1. bare NiSi(010), in the setting Pnma, whose b is the shortest axis, W atom (in Cl4W; bonded to 4 Cl, and to Si and Ni of the surface) of reacted WCl5 (split into Cl4W (on Ni and Si) and Cl (on Si)), coverage 0.89 per nm²: RPBE ΔSCF on r2SCAN+rVV10 geometries (remark: not checked against measurements; the thin slab distorts; the surface is metastable, as it has a lower form; other products may be lower; about the mean of a spin-split line; less sure for a transition metal in a compound) work-function-corrected W 4f7/2 binding energy shift vs. W with 6 bonded F neighbours in WF6 vapour (Φ of the adsorbate-free surface added) -8.76 eV
2. CoSi2(111) (bare, Si-Co-Si termination), W atom (in Cl2OW; bonded to O and 2 Cl, and to 3 Si and 3 Co of the surface) of reacted WOCl4 (split into Cl2OW (on Co and Si), Cl (on Si) and Cl (on Co and Si)), at a coverage of 0.91/nm²: PBEsol ΔSCF on r2SCAN+rVV10 geometries (remark: not checked against measurements; other products may be lower; less sure for a transition metal in a compound) ΔBE(W 4f7/2) vs. W bonded to O and 4 Cl in WOCl4(g) (adsorbate-free surface work function added) -5.35 eV
3. bare Al(111), W atom (in F4W; bonded to 4 F, and to Al of the surface) of the adsorbed product of the step WF5* → WF4* + F* (earlier: WF6 dissociates at its bond to F), coverage 0.91 per nm²: PBEsol ΔSCF on r2SCAN+rVV10 geometries (remark: not checked against measurements; not fully relaxed in its magnetic state; may be in another magnetic state; the product may have lower forms; less sure for a transition metal in a compound) work-function-corrected W 4f7/2 binding energy shift vs. W with 6 bonded F neighbours in WF6 vapour (Φ of the adsorbate-free surface added) -9.01 eV